DFT results

NaFeO3 (#227) | DFT (PBE) | site magnetic moment (max.) 2.09 μ_B | volume magnetization μ0M 0.61 T | spin polarization ratio at the Fermi energy (absolute value) 100 % | FM stabilisation energy against the most favourable competing order 11 meV per magnetic atom
hexagonal GdCl3 | DFT (PBE) | site magnetic moment (max.) 6.92 μ_B | volume magnetization μ0M 0.00 T | FM stabilisation energy against the most favourable competing order -1 meV per magnetic atom [lab value: saturation magnetisation = 0.844 T (Y(OH)3 type)]
CrH(NH2)2 (#63) | r2SCAN+rVV10 | site magnetic moment (max.) 2.11 μ_B | volume magnetization μ0M 0.00 T | FM stabilisation energy against the most favourable competing order -124 meV per magnetic atom
CsScI3 (P63/mmc) | r2SCAN+rVV10 | site magnetic moment (max.) 0.43 μ_B | volume magnetization μ0M 0.00 T | FM stabilisation energy against the most favourable competing order -19 meV per magnetic atom